[DFT-r2SCAN] ordered AlP0.75As0.25 (I-42m), -1.2% uniaxial strain along [001]: mean transverse normal strain = 0.399 %
[vdW-DF-cx] YTiCu2 (P4/mmm): ΔHf = -0.10 eV per atom